Computed values

| compound | space group | theory | softest zone-centre optic mode frequency (r²SCAN+U, negative when imaginary) [cm^-1] | r2SCAN+U maximum zone-center phonon frequency without the nonanalytic correction [cm^-1] | r2SCAN+U frequency of the lowest cell-doubling zone-boundary phonon (imaginary modes listed as negative) [cm^-1] | r2SCAN+U most negative phonon frequency (0 if no imaginary modes) [cm^-1] | highest r2SCAN+U phonon frequency [cm^-1] | average phonon frequency (r2SCAN+U) [cm^-1] |
|---|---|---|---|---|---|---|---|---|
| Cr3O4 | I41/amd | harmonic phonons (r²SCAN+U, with PBEsol+U's Born charges) | 99 | 653 | 73 | 0 | 664 | 389 |
| hexagonal WCl3 | No. 193 | harmonic phonons (r²SCAN+U+rVV10, with PBEsol+U's Born charges) | 79 | 323 | 9 | 0 | 331 | 185 |